Ga₂InO₆Sc (R3, No. 146), (0001) plane strained biaxially by +2.25% | PBEsol | strain along the (0001) plane normal -1.952 %